{"formula": "ceria (CeO2)", "sg": "Fm-3m", "case": "interstitial Ni", "xc": "hybrid DFT (HSE06)", "remark": "a lower state may be missing; this method missed its lab check on levels", "spectral width of the emission at T = 300 K (h⁺ capture, initial q = +1) [eV]": 0.67}
{"formula": "amorphous SiO2 with a surface concentration of 1.4 free –OH sites/nm²", "case": "etch step (*O)SiF3 + HF(g) + NH3(g) → *OH + NH3(g) + SiF4(g) (HF breaking the last Si-O back bond, with NH3 as the proton's relay; once the site has reacted with 2 HF), surface Si with pre-reaction bonds to F of 1.56, 1.57 and 1.58 Å and to O of 1.59 Å, of which the 1.59 Å one breaks, lateral cell area 1.45 nm²", "xc": "rev-vdW-DF2//r2SCAN+rVV10", "remark": "r2SCAN+rVV10 missed its lab check on barriers; a barrierless path may exist; a higher saddle may lie on the way; one patch of a glass that a learned potential made; one site of one small amorphous model; the saddle covers only a later part of the step; the surface is metastable, as it has a lower form", "E_act (measured from the beginning of the reaction pathway) [eV]": 0.35, "ΔETS vs. isolated reactants [eV]": -1.09, "overall energy barrier (largest increase from any state to a subsequent one, including desorption) [eV]": 1.38}
{"formula": "bare monoclinic HfO2(001)", "case": "surface O atom (bonded to 2 Hf, and to Hf of the adsorbate; 0.1 Å above the adsorbate-free surface's top heavy atom; one of 2 alike) beside intact adsorbed HfCp(NMe2)3, coverage 0.95 per nm²", "xc": "r2SCAN ΔSCF on r2SCAN+rVV10 geometries", "remark": "its lab check passed, but had no case like this; the surface is metastable, as it has a lower form; partly dissociated, with a bond stretched by over 18%; a bond of the surface opens", "binding energy Eb of the oxygen 1s level with respect to the vacuum level of the surface without adsorbates (calibrated to one measured line) [eV]": 535.14, "oxygen 1s core-electron binding energy shift (ΔCEBE) from the same level in the substrate [eV]": -0.90, "initial-state part of BE(O 1s) − BE(substrate O 1s) [eV]": -0.81, "final-state contribution to the O 1s core-level shift relative to the substrate peak [eV]": -0.09}
{"formula": "single Ni impurity in organosilicate low-k glass (SiCOH) with one methyl group for each three Si", "case": "net charge +1, mean of the cells", "xc": "DFT (r2SCAN)", "remark": "not checked against measurements; the glass is a bond-switching model; a saddle is unconfirmed; a lower path may be missing", "migration barrier over 10 Å from the lowest-energy site [eV]": 0.86}
{"formula": "N diffusion along the coincidence interface of Mo(001) with TiN(001)", "case": "8:9 lattice match, 45° rotation, strains of -0.7% and -0.7% in TiN", "xc": "DFT (r2SCAN)", "remark": "this method missed its lab check; an idealized interface", "segregation energy relative to the most stable site in bulk Mo (negative = favourable) [eV]": -1.99}
{"formula": "Ga_As near the Al2O3/In0.5Ga0.5As(110) interface", "case": "0.7 Å into the In0.5Ga0.5As from interface 1, the upper (110) face of In0.5Ga0.5As against Al2O3, at a site bonded to 1 Al + 2 Ga + 1 In", "xc": "TASK", "remark": "one site in one model; shallow levels aren't counted", "thermodynamically stable charge state for all Fermi levels in the In0.5Ga0.5As gap [e]": 0.00}
{"formula": "interstitial H near the Si(111)/SiO2 interface", "case": "depth of 0.1 Å in amorphous SiO2 from interface 1, 2 Si neighbor(s) in charge state +1, 1 Si neighbor(s) in charge state -1", "xc": "hybrid DFT (HSE06)", "remark": "one site in one model; this method missed its lab check; includes rebonding", "mass-weighted displacement ΔQ between charge states +1 and -1 [amu^½ Å]": 5.9}
{"formula": "h-BN", "sg": "P6_3/mmc, #194", "case": "(Al_{B} + Be_{B}) complex, at the measured lattice, charge +1, spin 1, about C1 symmetry, nucleus: B with 3 N at 1.42 to 1.44 Å, 1.42 Å from the atom with the most spin", "xc": "r2SCAN on HSE06 geometries", "remark": "in a test radical the isotropic part was over 25% off the all-electron value", "¹¹B isotropic HFCC [MHz]": -13.4, "b(¹¹B) (A∥ = a + 2b) [MHz]": 1.76}